Within r²SCAN, VRh in Cmmm (-3% biaxial strain in the (001) plane) is found to have a distance from Rh to its farthest first-shell neighbor of 2.872 Å and an out-of-plane strain normal to (001) of 2.767 %.

RuRhCo<sub>6</sub> in Pmm2 was studied in PBEsol, where its distance from Rh to its farthest first-shell neighbor equals 2.555 Å.

RhCoRu<sub>2</sub>Ni<sub>2</sub> in Cm (at 8 GPa) was studied in PBEsol, where its distance from Rh to its farthest first-shell neighbor equals 2.619 Å and its volumetric strain equals -2.708 %.